Compound & Symmetry & System & Method & Remark & Result \\
\hline
Cu$_{3}$TaS$_{3}$Te & R3m, #160 & - & TM & - & heat of formation -0.49 eV per atom \\
YRuSi & P$\bar{6}$m2, #187 & - & PET-OMAD-S (machine-learned potential) & - & K$_{0}$ 113 GPa \\
Mg3Ca & Fm-3m & - & r²SCAN & - & crystal density 1.805 g/cm^3; avg. NN distance r$_{NN}$ 3.232 Å; unit cell dimension a 7.463 Å; mean bond length between the Ca site and its 8 nearest neighbours 3.232 Å \\
Y$_{2}$LuFeO & P4/mmm, #123 & at a pressure of 15 GPa & r²SCAN & - & total magnetic moment per atom 0.36 μB/atom \\
InGa$_{3}$Te$_{2}$S$_{2}$ & P3m1, #156 & - & r²SCAN+D3(BJ) & - & unit cell dimension a 3.892 Å; c lattice constant 16.41 Å; crystal density 4.964 g/cm^3; avg. NN distance r$_{NN}$ 2.515 Å; shortest In nearest-neighbour distance 2.607 Å; maximum distance from In to its first-shell neighbors 2.761 Å \\
CaPtAsN & P4/nmm, #129 & - & r²SCAN & - & heat of formation -0.65 eV per atom \\
niobium monoxide & Pm$\bar{3}$m, #221 & at a pressure of 5 GPa & GGA-PBEsol & - & electron-phonon coupling strength λ 0.455; mean free path of electrons at 300 K 9.586 nm \\
Ca$_{4}$PtPd & C2/m, #12 & - & GGA-PBEsol & - & lowest ω$_{opt}$(Γ) (< 0 if imaginary) 23.52 cm-1 \\
MnHfF$_{6}$ & P$\bar{1}$, #2 & - & HSE & doubtful & harmonic average of the effective mass of holes over crystal directions 1.632 mₑ; highest Γ-point phonon frequency of the simulation cell 650.4 cm-1; largest single-site spin moment (m$_{max}$) 4.492 Bohr magnetons \\
Sc$_{3}$MoRu$_{4}$ & P4/mmm, #123 & - & HSE & - & average DOS within approximately ±0.2 eV of the Fermi level 0.346 states/eV per atom; modulus of rigidity (Hill average) 89.28 GPa; polycrystalline Young's modulus (Hill) 229.2 GPa; c$_{11}$ 320.8 GPa; c$_{12}$ 113.0 GPa; c$_{13}$ 100.6 GPa \\
RbMg4Bi3 & P4/mmm & - & TASK & - & CBM effective mass 0.40 mₑ \\
CoNiW$_{2}$As$_{4}$ & P$\bar{3}$m1, #164 & - & LDA & - & average DOS within approximately ±0.2 eV of the Fermi level 0.356 states/eV per atom \\
ZrCr$_{2}$Mn & F$\bar{4}$3m, #216 & - & BEEF-vdW & - & lowest ω$_{opt}$(Γ) (< 0 if imaginary) 234.2 cm-1 \\
IrAgCu2 & P4/mmm & at 10 GPa & r²SCAN+SOC & - & average DOS within approximately ±0.2 eV of the Fermi level 0.730 states/eV per atom; average Fermi velocity 3.786 10⁵ m/s \\
CuScS2 & I-42d & - & r²SCAN & without LO-TO splitting & highest optical phonon frequency at Γ 364 cm-1 \\
NiZn$_{3}$ & I4/mmm, #139 & cell parameters taken from NiAu$_{3}$ & r²SCAN & - & total magnetic moment per atom 0.00 μB/atom \\